Calculated properties

- GaSiGe2C3N (space group Pm): HSE mean atomic volume 11.3 Å^3/atom
- InAlZn2La2 (space group Cm): r²SCAN+D3(BJ) mean atomic volume 23.8 Å^3/atom
- Au3Pd2La2 (space group C2/m): GGA-PBEsol mean atomic volume 20.9 Å^3/atom
- SrSbO2Cl (space group P21/m): GGA-PBEsol mean atomic volume 20.8 Å^3/atom
- Cu5Pd6Ge (space group Cmmm): PET-OMAD-S (machine-learned potential) mean atomic volume 13.2 Å^3/atom
- PtMn3S8 (space group R-3m): r²SCAN+rVV10 mean atomic volume 19.0 Å^3/atom
- Ga4Al2N2P3As (space group P1): GGA-PBEsol mean atomic volume 17.1 Å^3/atom
- AlWTaTi (space group F-43m): EAM (force field) mean atomic volume 17.7 Å^3/atom
- Ni2SrSi2N (space group I4/mmm): PET-OMat-S (machine-learned potential) mean atomic volume 14.7 Å^3/atom
- Sr2SeBr2 (space group R-3m): HSE06+D3 mean atomic volume 34.7 Å^3/atom
- InAgAu2 (space group I-4m2): PET-OMAD-S (machine-learned potential) mean atomic volume 17.8 Å^3/atom
- ZnCo2Sc (space group Cmcm): MACE-MPA-0 (machine-learned potential) mean atomic volume 13.5 Å^3/atom